Computed values

r²SCAN+rVV10 predicts that a gain peak (mostly the symmetric C-H stretch of CH3 bonded to Ga) in the infrared difference spectrum (after less before, reacting groups only, field normal to the surface, 20 cm-1 line width) of the step O-SiMe3* + GaMe3 → O-GaMe2* + SiMe4 (earlier: SiMe3(NMe2) binds at O-H and loses NMe2 as HNMe2) on (101)-oriented alpha-cristobalite SiO2 with 4.9 Q3 Si-OH surface sites per nm² (lateral cell size 1.6 nm²) (remark: not checked against measurements; the product may have lower forms) has an infrared intensity gained (per cell, as that of one line of the same height) of 2.7 km/mol.
r²SCAN+rVV10 gives a gain peak (mostly the Ge-H stretch of GeH bonded to three Si) in the infrared difference spectrum (after less before, reacting groups only, field normal to the surface, 20 cm-1 line width) of the step AsH3(g) → AsH2* + H* (at neighbouring atoms of two dimers in one row (bare Ge and bare Ge)) on clean 2×1-reconstructed Si(001) surface (lateral cell size 2.4 nm²) (remark: not checked against measurements; the product may have lower forms) an infrared intensity gained (per cell, as that of one line of the same height) of 15 km/mol.